Calculated properties

Ag2KCsO4 in C2, monoclinic ((001) plane strained biaxially by -3%) was studied in SCAN+rVV10, where its strain energy per atom equals 7.377 meV/atom and its average in-plane normal stress (+ tensile, − compressive) equals -1.763 GPa.
Within r2SCAN meta-GGA, Ga2SiS in I-42d, tetragonal (+2% uniaxial strain parallel to [100]) is found to have a strain energy per atom of 1.910 meV/atom and an applied uniaxial stress (σ > 0 for tension) of 1.450 GPa.
Within r2SCAN+D4, Ag3SO4F in P-43m, cubic (-2% uniaxial strain parallel to [110]) is found to have a strain energy per atom of 0.424 meV/atom and an applied uniaxial stress (σ > 0 for tension) of -0.511 GPa.
2-MnP4 in P-1 (+2% biaxial strain in the (010) plane) was studied in r2SCAN meta-GGA, where its strain energy per atom equals 13.44 meV/atom and its average in-plane normal stress (+ tensile, − compressive) equals 7.076 GPa.
Within GGA-PBEsol, AlHg2LiSe4 in I-4, tetragonal (+3% (110) biaxial strain, out-of-plane dimension fixed) is found to have a strain energy per atom of 13.64 meV/atom and an average in-plane normal stress (+ tensile, − compressive) of 2.679 GPa.
wurtzite BeS in P63mc, hexagonal ((0001) plane strained biaxially by -1%) was studied in PET-MAD-S 1.6 (machine-learned potential), where its strain energy per atom equals 2.180 meV/atom and its average in-plane normal stress (+ tensile, − compressive) equals -2.458 GPa.
Ge2BiSbSe5 in Cm, monoclinic (+1% uniaxial strain parallel to [100]) was studied in GGA-PBEsol, where its strain energy per atom equals 0.491 meV/atom and its applied uniaxial stress (σ > 0 for tension) equals 0.609 GPa.
Sn2CdI6 in C2/m, monoclinic (+0.5% uniaxial strain parallel to [100]) was studied in r2SCAN+rVV10, where its strain energy per atom equals 0.033 meV/atom and its applied uniaxial stress (σ > 0 for tension) equals 0.063 GPa.
LuLaO3 in Pnma, orthorhombic (+2% (001) biaxial strain, out-of-plane dimension fixed) was studied in r2SCAN meta-GGA, where its strain energy per atom equals 12.11 meV/atom and its average in-plane normal stress (+ tensile, − compressive) equals 6.340 GPa.
Within PET-OMat-S (machine-learned potential), 4H-ZnS (+3.6% (0001) biaxial strain, out-of-plane dimension fixed) is found to have a strain energy per atom of 25.41 meV/atom and an average in-plane normal stress (+ tensile, − compressive) of 5.122 GPa.
InGa3P3Sb in P3m1 (-0.8% biaxial strain in the (11-20) plane) was studied in PET-OMat-S (machine-learned potential), where its strain energy per atom equals 1.189 meV/atom and its average in-plane normal stress (+ tensile, − compressive) equals -0.989 GPa.
Within GGA-PBEsol, CdMgS2 in R3m, rhombohedral ((0001) plane strained biaxially by -1.5%) is found to have a strain energy per atom of 3.453 meV/atom and an average in-plane normal stress (+ tensile, − compressive) of -1.528 GPa.